First-principles data

Task: estimate the DFT-r2SCAN result for Ca2AuO2I [R-3m].
Answer: incompressibility 58 GPa

Task: estimate the DFT-PBEsol result for intermetallic AgZnIn2 [R-3m].
Answer: incompressibility 64 GPa

Task: estimate the CAM-B3LYP+SOC result for SrPbCr2O8 [I-4m2].
Answer: incompressibility 64 GPa

Q: What does SevenNet-0 (machine-learned potential) give for IrNi3Ge2Si2 [Amm2] (remark: doubtful: it relaxed to a cell whose proportions differ from the given one's by over 8%)?
A: The incompressibility is 208 GPa.

Task: estimate the SevenNet-0 (machine-learned potential) result for intermetallic TiCoNi2 [P4/mmm] (at the lattice parameters of TiNi2Pd) (remark: doubtful: it relaxed to a cell whose proportions differ from the given one's by over 8%).
Answer: incompressibility 141 GPa

Task: estimate the BEEF-vdW result for TaPt [Pmma].
Answer: incompressibility 236 GPa

In the lab, InAs (Fm-3m) shows a bulk modulus of 40.6 GPa (6-coordinate, high-pressure phase).
Task: estimate the DFT-HSE06 result for rock salt InAs.
Answer: incompressibility 72 GPa

Q: What does DFT-PBEsol give for strontium copper selenide (SrCuSe2) [P4/mmm]?
A: The incompressibility is 53 GPa.

Experiment gives UAsS (P4/nmm) a bulk modulus of 105 GPa.
Q: What does SevenNet-l3i5 (machine-learned potential) give for UAsS [I4/mmm]?
A: The incompressibility is 80 GPa.

Q: What does PET-OMat-S (machine-learned potential) give for intermetallic MnMo3Ga4 [P4/mmm] (remark: not the ground state)?
A: The incompressibility is 136 GPa.

Q: What does DFT-r2SCAN give for intermetallic RhRu6Pt [P-6m2] (at the lattice parameters of RhCo6Pt)?
A: The incompressibility is 636 GPa.

Q: What does PET-OMat-S (machine-learned potential) give for intermetallic Pd2Cd [P63/mmc]?
A: The incompressibility is 124 GPa.